Calculations on Co3NiSi8 in I4/mmm (+1.5% uniaxial strain along [110]) with PBE yield a calculated band-gap energy of 0.00 eV.

In experiments on unstrained Nb2O5 (amorphous), the band gap is 3.4 eV. Calculations on Nb2O5 in Cmmm (+1.2% uniaxial strain along [100]) with revPBE yield a calculated band-gap energy of 1.46 eV.

With LDA, we obtain for GeTiO4 in Cmmm a calculated band-gap energy of 1.16 eV.

Calculations on TaW2Ti in Pmmm with PBEsol yield a calculated band-gap energy of 0.00 eV.

Calculations on LiCa4GaAs4 in Cm with rSCAN yield a calculated band-gap energy of 0.51 eV.

With r²SCAN, we obtain for In2GaAlO6 in P-6m2 a calculated band-gap energy of 2.51 eV.

Calculations on a sheet of InGaSe2 with LDA yield a calculated band-gap energy of 1.68 eV.

With GW (G₀W₀@PBE), we obtain for WMoTe4 in P-6m2 (at 2 GPa) a calculated band-gap energy of 0.87 eV.

With TPSS, we obtain for Ga2Si2O7 in C2/c (on the lattice of Al2Si2O7) a calculated band-gap energy of 4.61 eV.

Calculations on CdSiN2 in P-6m2 (on the lattice of ZnSiN2) with PBEsol yield a calculated band-gap energy of 0.00 eV.

With PBEsol, we obtain for Hf2ZrTiO8 in I-42m (-2% uniaxial strain along [110]) a calculated band-gap energy of 3.29 eV.

With PBEsol+D3(BJ), we obtain for AlGa5P6 in Cm (+1% biaxial strain in the (100) plane) a calculated band-gap energy of 1.42 eV.

Calculations on SeS2 in C2 (-2% biaxial strain in the (010) plane) with r2SCAN+rVV10 yield a calculated band-gap energy of 1.72 eV.

Experiment gives HfSe2 (P-3m1) a band gap of 1.13 eV (n-type). With PBE, we obtain for HfSe2 in P42/nmc (remark: doubtful: the gap is so narrow that the bands may be crossed or inverted) a calculated band-gap energy of 0.13 eV.

With revPBE, we obtain for Li2HfWO6 in P4/m a calculated band-gap energy of 2.11 eV.

Calculations on Hf2S2SeTe in Cm with rev-vdW-DF2 yield a calculated band-gap energy of 0.00 eV.

Calculations on BaY2CoO5 in Immm with PBEsol yield a calculated band-gap energy of 0.00 eV.

Calculations on TiTa2Al9 in Fmmm (+0.5% biaxial strain in the (001) plane) with PBE yield a calculated band-gap energy of 0.00 eV.

In experiments on SnPSe3 (P21/c), the band gap is 1.73 eV (single crystal). With HSEsol, we obtain for SnPSe3 in P21/c a calculated band-gap energy of 1.89 eV.

Calculations on PtSTe in P-6m2 with HSE06 yield a calculated band-gap energy of 0.00 eV.

Calculations on SnZnSeTe in Pm (-3% biaxial strain in the (001) plane, other dimensions held) with revTPSS yield a calculated band-gap energy of 0.00 eV.

In experiments on Ba0.5Sr0.5TiO3 (alloy, Pm-3m), the optical gap is 3.96 eV (film). With PBE, we obtain for BaSrTi2O6 in P4mm a calculated band-gap energy of 1.80 eV.

With GW (G₀W₀@PBE), we obtain for cristobalite-type BAsO4 a calculated band-gap energy of 7.12 eV.

With LDA, we obtain for HfPdCo2Si4 in Pm (at 8 GPa) a calculated band-gap energy of 0.00 eV.